First-principles data

r2SCAN+rVV10 gives Be and Ge co-doped wurtzite GaN (25% and 25% of cation sites, respectively) (unstressed, disorder represented by a single Ga24Be12Ge12N48 quasirandom cell) a V per cation of 20.59 Å3, a c-to-a ratio of 1.629 and a mean wurtzite u value of 0.3762.
DFT (PBEsol) predicts that the band of the scissor of NH2 bonded to Si (2 modes per cell) at the reacting site after the step N-H* + Mo(NtBu)2(NMe2)2 → N-Mo(NtBu)2(NMe2)* + HNMe2 on (0001) surface of β-Si3N4 bearing 6.0 NH2 and 6.0 NH per square nanometer (cell area 1.5 nm²) (remark: not checked against measurements; the product may have lower forms) has an infrared band strength per cell for out-of-plane polarisation of 34 km/mol.
RPBE-D3(0) on r2SCAN+rVV10 geometries predicts that one sulfur atom on free-standing monolayer hexagonal BN with a 21.8° tilt boundary made of pentagons and heptagons, with B–B bonds (the two faces of the relaxed defect are inequivalent, one labelled upper) (remark: r2SCAN+rVV10 missed the one such barrier measured; bonds of the sheet break open; partly strain, at r2SCAN+rVV10's lattice constant) has an E_TS for permeation (relative to the free atom) of 1.10 eV and an energy relative to an adatom on the pristine sheet, at the transition state for passing through of 1.82 eV.
HISS predicts that Sc on Ga's site next to interstitial F in wurtzite GaN (P63mc) (net spin 1 μB at charge 0 and 0 μB at charge -1) (remark: one charge is never the lowest (negative U); from an extrapolated curve; such values missed their lab check) has a reorganization energy in charge state 0, from the optimized geometry of charge state -1 of 1.24 eV.